Computed values

A two-dimensional crystal of Mg$_{2}$Ga$_{2}$S$_{5}$ (P$\bar{3}$m1) (1 layer) was studied in r2SCAN+D3(BJ), where its E$_{vac}$ − E$_{CBM}$ equals 3.74 eV.